First-principles data

clean Ir(111), band of the umbrella of CH3 bonded to Si (3 modes per cell) at the reacting site before the step SiMe3* → SiMe2* + Me* (earlier: SiMe3(NMe2) dissociates at its bond to NMe2), 1.0 nm² cell | r2SCAN+rVV10 (remark: such values missed their lab check in r2SCAN+rVV10) | harmonic wavenumber (intensity-weighted mean) 1247 cm-1 | harmonic wavenumber with D in place of H 975 cm-1
α-cristobalite SiO2(101) with 4.9 single silanols per nm², band of the antisymmetric C-H stretch of CH3 bonded to C (2 modes per cell) at the reacting site before the step O-Ru(EtCp)* + N2H4 → O-Ru(NHNH2)* + EtCpH (earlier: Ru(EtCp)(dmpd) binds at O-H and loses dmpd as Hdmpd; dmpd = 2,4-dimethylpentadienyl), 1.6 nm² cell | DFT-PBEsol (remark: such values missed their lab check in r2SCAN+rVV10; another conformer than in r2SCAN+rVV10) | harmonic wavenumber (intensity-weighted mean) 3033 cm-1
β-Si3N4(0001) with 6.0 NH2/nm² and 6.0 NH/nm², gain peak (mostly the symmetric N-H stretch of weakly hydrogen-bonded NH2 bonded to Si; the higher in wavenumber of 2 such) in the infrared difference spectrum (after less before, reacting groups only, field normal to the surface, 20 cm-1 line width) of the step N-H* + Mo(NtBu)2(NMe2)2 → N-Mo(NtBu)2(NMe2)* + HNMe2, 1.5 nm² cell | r2SCAN+rVV10 (remark: such values missed their lab check in r2SCAN+rVV10; the product may have lower forms) | harmonic wavenumber 3482 cm-1
hydroxylated (-111) surface of monoclinic HfO2 with 2.3 terminal OH/nm² and 2.3 bridging OH/nm², band of the Hf-F stretch of F bonded to Hf and W (mixed with the antisymmetric W-F stretch of F bonded to Hf and W; skeletal bend at W bonded to five F and two O; the lower in wavenumber of 2 such; one mode per cell) at the reacting site after the step O-H* + WF6 → O-WF5* + HF, 1.3 nm² cell | DFT-PBEsol (remark: such values missed their lab check in r2SCAN+rVV10; other bonds also changed, which the equation doesn't show; the product may have lower forms) | harmonic wavenumber 439 cm-1
bare (0001) surface of α-Al2O3, band of the Si-O stretch of O bonded to three Al and Si (mixed with the symmetric Al-O stretch of O bonded to three Al and Si; one mode per cell) at the reacting site after the step SiMe3Cl → SiMe3* + Cl*, 1.4 nm² cell | DFT-PBEsol (remark: such values missed their lab check in r2SCAN+rVV10; other bonds also changed, which the equation doesn't show; the product may have lower forms) | harmonic wavenumber 739 cm-1
Si(110) covered with hydrogen except at the reacting site, band of the symmetric Ge-H stretch of GeH3 bonded to Ge (mixed with the symmetric Ge-H stretch of GeH3 bonded to Si; one mode per cell) at the reacting site after the step Ge2H6(g) → GeH3* + GeH3* (at two bonded surface atoms (bare Si and bare Ge)), 1.3 nm² cell | DFT-PBEsol (remark: the product may have lower forms) | harmonic wavenumber 2052 cm-1
clean Mo(110), band of the symmetric Mo-C stretch of C bonded to three Mo, O and W (mixed with the symmetric Mo-O stretch of O bonded to C and three Mo; the lower in wavenumber of 2 such; one mode per cell) at the reacting site after the step W(CO)6 → W(CO)5* + CO*, 1.1 nm² cell | r2SCAN+rVV10 (remark: such values missed their lab check in r2SCAN+rVV10; the product may have lower forms) | harmonic wavenumber 305 cm-1
bare Ru(0001), band of the antisymmetric W-F stretch of F bonded to Ru and W (one mode per cell) at the reacting site after the step WF5* → WF4* + F* (earlier: WF6 dissociates at its bond to F), 1.0 nm² cell | DFT-PBEsol (remark: such values missed their lab check in r2SCAN+rVV10; the product may have lower forms) | harmonic wavenumber 508 cm-1
amorphous InGaZnO4 surface with 6.9 OH groups per nm², band of the Ga-O stretch of O bonded to Ga and Si (mixed with the antisymmetric Si-Cl stretch of Cl bonded to Si; the lower in wavenumber of 2 such; one mode per cell) at the reacting site after the step O-H* + O-Si(SiCl3)Cl2* → (O)2Si(SiCl3)Cl* + HCl (earlier: Si2Cl6 binds at O-H and loses Cl as HCl; SiCl3 = trichlorosilyl), 1.2 nm² cell | r2SCAN+rVV10 (remark: such values missed their lab check in r2SCAN+rVV10; one small patch, and a learned potential made the glass; the product may have lower forms) | harmonic wavenumber 556 cm-1 | harmonic wavenumber with D in place of H 556 cm-1
wurtzite GaN (P63mc), F on N's site next to Sc on Ga's site, charge +2, Cs symmetry, local vibrational mode: the only one, mainly a stretch of Sc-F, in a phonon gap | PBEsol at r2SCAN's lattice (remark: its lab check passed, but had no case like this) | harmonic wavenumber 414 cm-1